MS-PBEl run on Ag2CdSiSe2S2 (Pc) (remark: doubtful: it includes the strain energy of another functional's geometry) finished: mixing energy relative to Ag2CdSiS4 and Ag2CdSiSe4 in the Pmn21 structure = 1.817 meV per atom
MS-PBEl run on Ag4Cd2Si2Se7S (Pm) (remark: doubtful: it includes the strain energy of another functional's geometry) finished: mixing energy relative to Ag2CdSiS4 and Ag2CdSiSe4 in the Pmn21 structure = -0.600 meV per atom